{"compound": "Rh2CuSi", "space_group": "#225", "method": "r²SCAN", "energy of formation [eV/atom]": -0.57}
{"compound": "AuNp(PO4)2", "space_group": "#2", "method": "r2SCAN+U", "energy of formation [eV/atom]": -2.33}
{"compound": "NbNiCuZn", "space_group": "#216", "method": "r²SCAN", "energy of formation [eV/atom]": -0.14}
{"compound": "K3NaPd2F9", "space_group": "#164", "method": "r²SCAN", "energy of formation [eV/atom]": -2.34}
{"compound": "Cd(C4H3N2Cl)2(SCN)2", "space_group": "P-1", "method": "r2SCAN+rVV10", "energy of formation [eV/atom]": 0.02}
{"compound": "BaCu2CoSe4", "space_group": "#40", "method": "r²SCAN", "energy of formation [eV/atom]": -0.75}
{"compound": "Zr3Ru4Ga", "space_group": "#166", "method": "r²SCAN", "energy of formation [eV/atom]": -0.68}
{"compound": "TlCu2MnS4", "space_group": "#121", "method": "r²SCAN", "energy of formation [eV/atom]": -0.51}
{"compound": "Mn2IrAl", "space_group": "#216", "method": "r²SCAN", "energy of formation [eV/atom]": -0.54}
{"compound": "CsUVO6", "space_group": "#14", "method": "r²SCAN", "energy of formation [eV/atom]": -2.94}
{"compound": "LiGaSi2O6 clinopyroxene", "space_group": "#15", "method": "r²SCAN", "energy of formation [eV/atom]": -2.71}
{"compound": "K3La3US8", "space_group": "#166", "method": "r2SCAN+rVV10", "energy of formation [eV/atom]": -2.10}
{"compound": "Ni2MnSi", "space_group": "#225", "method": "r²SCAN", "energy of formation [eV/atom]": -0.44}
{"compound": "Mg2NiPd", "space_group": "#123", "method": "r²SCAN", "energy of formation [eV/atom]": -0.40}
{"compound": "V4Pd5", "space_group": "#139", "method": "r²SCAN", "energy of formation [eV/atom]": -0.24}
{"compound": "MnAlGe", "space_group": "Pnma", "method": "r²SCAN", "energy of formation [eV/atom]": -0.08}
{"compound": "Mn5Fe5Si6", "space_group": "#38", "method": "r²SCAN", "energy of formation [eV/atom]": -0.34}
{"compound": "AuSbPo", "space_group": "#15", "method": "r2SCAN+rVV10", "energy of formation [eV/atom]": -0.06}
{"compound": "Y3Ag2", "space_group": "#123", "method": "r²SCAN", "energy of formation [eV/atom]": -0.24}
{"compound": "Nb5Mo4Ru", "space_group": "P4/mmm", "method": "r²SCAN", "energy of formation [eV/atom]": -0.18}
{"compound": "C6H18Cl4P2Re", "space_group": "#14", "method": "r2SCAN+rVV10", "energy of formation [eV/atom]": -0.38}
{"compound": "ordered Rb0.5Na0.5VO3", "space_group": "#15", "method": "r²SCAN", "energy of formation [eV/atom]": -2.53}
{"compound": "Ba2Au4Zn3In", "space_group": "#115", "method": "r²SCAN", "energy of formation [eV/atom]": -0.56}
{"compound": "Na6PuO6", "space_group": "#148", "method": "r2SCAN+U", "energy of formation [eV/atom]": -2.07}